First-principles data

Q: What does r²SCAN give for CaAg2Au8 (space group C2/m)?
A: The real permittivity ε′ at 633 nm is -14 and the Im(ε) at 633 nm is 8.3.

Task: estimate the r²SCAN result for Hf1 N1 Sn1 Zr1 (space group P6̄m2).
Answer: real permittivity ε′ at 633 nm 2.6 and Im(ε) at 633 nm 18

Task: estimate the r²SCAN result for C1 Sn2 Ti4 (space group I4/mmm).
Answer: real permittivity ε′ at 633 nm 7.9 and Im(ε) at 633 nm 17

Q: What does r²SCAN give for Nb1 Sn2 Ta4 (space group R3̄m)?
A: The real permittivity ε′ at 633 nm is 3.0 and the Im(ε) at 633 nm is 22.